Simulation summary

MACE-MPA-0 (machine-learned potential) run on Mg3Be2Se2Te3 (Imm2) finished: bulk modulus = 48 GPa
EV93 run on GaAl3P3As (Pm) finished: hole mass (harmonic mean over directions) = 0.319 m_e
r2SCAN+D3(BJ) run on S2As2O9 (P21/c) finished: shortest distance from O to its first shell of neighbours = 1.432 Å, longest distance from O to its first shell of neighbours = 1.760 Å
DFT-LDA run on nickel trialuminide (Pmmm), under biaxial strain of +0.8% in the (001) plane finished: density of states within about 0.2 eV of the Fermi level = 0.389 states/eV per atom, mean Fermi velocity = 7.788 10⁵ m/s, energy relative to the unstrained cell = 0.999 meV/atom, mean in-plane stress, positive in tension = 0.871 GPa